{"formula": "TaNi3GeSi3", "sg": "Pm, no. 6", "xc": "revPBE", "remark": "doubtful: it includes the strain energy of another functional's geometry", "ΔEf [eV atom⁻¹]": -0.25}
{"formula": "Ni3Pb2Si3P6", "sg": "I-43m, no. 217", "xc": "PBE", "ΔEf [eV atom⁻¹]": -0.08}
{"formula": "AgAu5Sn2", "sg": "Pm, no. 6", "xc": "PBE", "ΔEf [eV atom⁻¹]": -0.03}
{"formula": "NbCu", "sg": "P63/mmc", "xc": "r2SCAN", "remark": "doubtful: it includes the strain energy of another functional's geometry", "ΔEf [eV atom⁻¹]": 0.57}
{"formula": "Ti2CN", "sg": "P-3m1, no. 164", "xc": "PBE", "ΔEf [eV atom⁻¹]": -1.35}
{"formula": "MgCd4O5", "sg": "R3m", "xc": "LDA", "ΔEf [eV atom⁻¹]": -1.56}
{"formula": "Ti4CP2", "sg": "P-62m, no. 189", "xc": "PBEsol", "ΔEf [eV atom⁻¹]": -1.17}
{"formula": "ordered PdGe0.5Si0.5", "sg": "Pmn2_1, no. 31", "xc": "LDA", "remark": "doubtful: it includes the strain energy of another functional's geometry", "ΔEf [eV atom⁻¹]": -0.56}
{"formula": "IrAl3", "sg": "P63/mmc", "xc": "rSCAN", "remark": "doubtful: it includes the strain energy of another functional's geometry", "ΔEf [eV atom⁻¹]": -0.76}
{"formula": "InBNP", "sg": "P3m1", "xc": "revPBE+D3(BJ)", "ΔEf [eV atom⁻¹]": -0.17}
{"formula": "Al2CTe", "sg": "R3m, no. 160", "xc": "PBE", "ΔEf [eV atom⁻¹]": -0.01}
{"formula": "LiYZnP2", "sg": "Pmmm, no. 47", "xc": "LAK", "remark": "doubtful: it includes the strain energy of another functional's geometry", "ΔEf [eV atom⁻¹]": -0.72}